formula & symmetry & system & theory & remark & highest-frequency Γ mode without LO–TO splitting [cm⁻¹] \\
\hline
Ru4O5 & Cmcm & - & DFT (PBEsol) & without LO-TO splitting & 609 \\
tetragonal VZrS$_{4}$ & I$\bar{4}$ & - & PET-OMat-S (machine-learned potential) & without LO-TO splitting & 400 \\
cubic Co$_{2}$InGe & Fm$\bar{3}$m & - & BEEF-vdW & without LO-TO splitting & 202 \\
tetragonal K$_{2}$CaI$_{4}$ & I4/mmm & - & DFT (LDA) & without LO-TO splitting & 222 \\
2H-Au & - & - & DFT (LDA) & without LO-TO splitting & 153 \\
orthorhombic InZrSc$_{5}$Sn & Amm2 & - & MACE-MPA-0 (machine-learned potential) & without LO-TO splitting & 226 \\
monoclinic Pb$_{3}$Sn$_{2}$CdTe$_{6}$ & C2/m & - & MACE-MPA-0 (machine-learned potential) & without LO-TO splitting & 107 \\
hexagonal TaCu$_{5}$ & P$\bar{6}$2m & - & PET-OMat-S (machine-learned potential) & without LO-TO splitting & 224 \\
triclinic C$_{16}$H$_{12}$N$_{2}$O$_{8}$PtS$_{4}$ & P$\bar{1}$ & at 6 GPa & r2SCAN+D3(BJ) & without LO-TO splitting & 3283 \\
trigonal Li$_{2}$SnBr$_{6}$ & P$\bar{3}$1m & - & r2SCAN+D3(BJ) & without LO-TO splitting & 288 \\
monoclinic La$_{2}$AgSi$_{2}$ & C2/m & - & PET-OMAD-S (machine-learned potential) & without LO-TO splitting & 381 \\
monoclinic TaNb$_{3}$As$_{2}$N$_{2}$ & Cm & - & PET-MAD-S 1.6 (machine-learned potential) & without LO-TO splitting & 494 \\